a-SiO2 (4.1 OH/nm²), etch step (*O)2Si(OH)2 + H3PO4(g) → (*O)Si(OH)2(OPO(OH)2) + *OH (H3PO4 breaking the Si-O back bond; once the site has reacted with 1 H2O), at the silicon atom originally bound to oxygen at 1.61, 1.63, 1.63 and 1.63 Å, with the 1.63 Å bond being cleaved, 1.45 nm² slab model by HSE06-D3(BJ)//r2SCAN+rVV10 (remark: r2SCAN+rVV10 missed its lab check on barriers; a higher saddle may lie on the way; one patch of a glass that a learned potential made; one site of one small amorphous model; the surface is metastable, as it has a lower form) => Ea (from the adsorbed state) 1.21 eV, relative TS energy (separated reactants = 0) -0.27 eV, reverse activation barrier 0.74 eV
Si(111) with a single hydrogen atom chemisorbed on each first-layer silicon atom, etch step (*Si)SiF3 + HCl(g) → *SiH + SiClF3(g) (HCl breaking the last Si-Si back bond), simulation cell of 1.15 nm² by HSE06-D3(BJ)//r2SCAN+rVV10 (remark: r2SCAN+rVV10 missed its lab check on barriers) => Ea (from the adsorbed state) 1.77 eV, relative TS energy (separated reactants = 0) 1.56 eV, backward activation energy Ea,b (adsorbed products as reference) 2.30 eV, largest forward energy span between any two states of the reaction profile, including desorption 1.77 eV